| Crystal | Symmetry | Functional | Result |
|---|---|---|---|
| BaLa2F8 | No. 12 | r²SCAN | modulus of the lanthanum nuclear quadrupole coupling e²Qq/h 47.4 MHz; highest La NQR frequency 10.1 MHz |
| NaScTe4 | No. 125 | r2SCAN+rVV10 | modulus of the scandium nuclear quadrupole coupling e²Qq/h 7.05 MHz; highest Sc NQR frequency 1.51 MHz; electric field gradient (EFG) Vzz at tellurium nuclei 66.9 ×10²¹ V/m²; asymmetry parameter of the electric field gradient at Te 0.34 |